Cu(111) bonded to BaO(001)
functional: r2SCAN+rVV10
interface distance d_int: 2.56 angstrom